At the r²SCAN level, the recoil ejection of MoO from the surface of Mo(110), with half a layer of O in threefold hollows (2×1), then modified (added F: 7.2 per nm²) (kick along the outward normal to the group MoO as a whole with ligands that it shared with its neighbours, which has 10 Mo-Mo, 1 Mo-F, 1 Mo-O and 2 O-Mo bonds to the surface and whose Mo lies 1.42 Å below the highest atom, 1.12 nm² cell at 0 K) shows a Bader charge of the kicked Mo (before the kick) of 0.84 e, a mean Bader charge of the F bonded to it (before the kick) of -0.65 e, a mean Bader charge of the Mo bonded to it (before the kick) of 0.44 e and a mean Bader charge of the O bonded to it (before the kick) of -0.91 e.